Calculated properties

## MgZnSi2Sb2As2 (C2)
ωB97X results
atomic volume: 25.5 Å³/atom

## Fe8Pt4NiPd (Amm2)
SevenNet-l3i5 (machine-learned potential) results
Voigt–Reuss–Hill shear modulus: 91.88 GPa
Young's modulus (Voigt–Reuss–Hill average): 244.0 GPa
Γ-point frequency of the computational cell's topmost phonon branch: 400.3 cm^-1
mixing enthalpy with respect to I4mm Fe4Pt2Ni and I4mm Fe4Pt2Pd: 13.11 meV/atom
VRH Poisson's ratio: 0.328
longitudinal sound speed in the polycrystalline material: 5.128 km s⁻¹

## TaNb3O10 (P1)
HSE06 results
theoretical max. energy gap near EF: 3.823 eV
theoretical energy of the lowest unoccupied state relative to the highest occupied state: 3.823 eV

## SrAg2Te2 (P-3m1), (10-11) facet, 3.5 Å film
PBEsol results
surface energy: 0.31 J/m²

## PtAu2Zn (P4mm), nickel on the zinc site (Ni(Zn)), 1 in 8
r²SCAN results
remark: doubtful
substitution energy: 0.89 eV

## CsCl-type YbIr, (110) facet, 13.9 Å film
r²SCAN results
WF: 3.60 eV

## BaMgAsF, (100) film, about 11 Å thick (on the ordered crystal's own axes), with Sb for the outermost As
PBEsol results
average nearest-neighbor distance ⟨dNN⟩: 2.607 Å
thickness t measured between outermost atomic centres: 9.287 Å
dNN between a substituted site and the rest of the film: 2.670 Å

## Ta3V2CN4 (P-6m2)
BEEF-vdW results
near-Fermi-level density of states (DOS, window half-width ≈ 0.4 eV): 0.418 states/eV per atom

## LaRu2Ge2 (I4/mmm)
HSE06 results
near-Fermi-level density of states (DOS, window half-width ≈ 0.2 eV): 0.324 states/eV per atom

## GeAs2Te4 (R-3m), Sc substituting for Te (3-fold site), 1 in 16
TPSS results
remark: doubtful: it includes the strain energy of another functional's geometry
substitution energy: -1.51 eV

## TaNb2Co9, (0001) film, about 12 Å thick (on the ordered crystal's own axes)
SCAN+rVV10 results
magnetic moment: 0.54 Bohr magnetons per atom

## TiVGe (Pnma), (001) facet, 16.0 Å film
PBEsol results
surface energy: 2.58 J/m²

## Sc5SnBi4 (I4/m), Ag substituting for Bi, 1 in 12
HSE06 results
near-Fermi-level density of states (DOS, window half-width ≈ 0.4 eV): 0.220 states/eV per atom

## MgPtO3 (R3c), copper on the magnesium site (Cu(Mg)), 1 in 8
PBEsol+U results
total magnetization of the cell: 1 μB
largest atomic spin magnetic moment: 0.546 μB

## ZrSnS4 (Pmn2_1), sheet, 1 layer
r²SCAN+rVV10 results
cleaving energy: 0.26 J/m²

## HfAuN (R-3m), (11-20) facet, 10.5 Å film
HSE06 results
theoretical bandgap energy: 0.61 eV

## V2Pt9Ag (P4/mmm), nickel on the platinum site (Ni(Pt)) (site 1 of 4), 1 in 18
r²SCAN results
remark: doubtful
total magnetization of the cell: 5.534 μB

## Sr2Ag2ZrS5 (C2/m), (010) surface, 3.9 Å film
HSE06 results
surface energy: 0.34 J/m²

## CaTi4O8 (R-3m)
r²SCAN results
near-Fermi-level density of states (DOS, window half-width ≈ 0.4 eV): 0.530 states/eV per atom

## PbSn4S5 (I4)
HSE06 results
atomic volume: 25.3 Å³/atom

## HfAuCu4 (F-43m)
r²SCAN results
atomic volume: 13.6 Å³/atom

## Y3Ir2NiAl3 (P-62m)
MACE-MPA-0 (machine-learned potential) results
elastic stiffness constant C44: 59.13 GPa
VRH Poisson's ratio: 0.315
longitudinal sound speed in the polycrystalline material: 4.345 km s⁻¹
aggregate shear-wave velocity VS: 2.260 km s⁻¹
Debye temperature derived from elastic moduli: 282.6 K

## BaRhPt2Ga4 (R-3m)
MACE-MPA-0 (machine-learned potential) results
bulk elastic modulus: 79 GPa

## Hf4C2SiGe (P-6m2), (11-20) facet, 6.5 Å film
HSE03 results
remark: doubtful: the cell's symmetry or starting geometry may have kept it from a lower structure
near-Fermi-level density of states (DOS, window half-width ≈ 0.2 eV): 0.518 states/eV per atom